Calculated properties

compound & space group & case & theory & remark & result \\
\hline
YLu3Cu4C4 & I-42m & - & PET-OMat-S (machine-learned potential) & - & formation energy -0.24 eV/atom \\
post-perovskite NaZnF$_3$ & - & neutral F vacancy defect (v$_\text{F}$) (site 1 of 2), cell size N$_{atoms}$ = 30 & mBJ & doubtful & net spin moment of the cell 1 μB \\